DFT results

At the PBEsol level, Ba3BiO (Pm-3m) shows a volume of 30.9 Å³/atom.
According to PBEsol, CrMn3Ni2 (Amm2) (under biaxial strain of +0.8% in the (001) plane) has a volume of 10.5 Å³/atom.